DFT results

| Formula | Space group | System | Method | Remark | Trapping energy [eV] |
|---|---|---|---|---|---|
| γ-gallium selenide | - | hole trapped by its own lattice distortion | r2SCAN+rVV10 | no self-trapped carrier was found | 0.00 |
| SrNb2O4 (strontium niobium oxide) | Pbcm | self-localized electron | r2SCAN | no self-trapped carrier was found | 0.00 |